With rev-vdW-DF2, we obtain for As2 B4 Ga1 N3 (space group Cm) (remark: doubtful) an electron effective mass of 0.78 m_e. Calculations on Hf1 O4 Ti1 (space group Pmn21) with PBE (remark: doubtful) yield an electron effective mass of 1.61 m_e. With PBE, we obtain for Ba1 Mg1 O7 Te2 (space group Ama2) an electron effective mass of 1.15 m_e. Calculations on TaNbO5 (space group Pm) (+3% biaxial strain in the (001) plane, other dimensions held) with PBE (remark: doubtful) yield an electron effective mass of 0.47 m_e.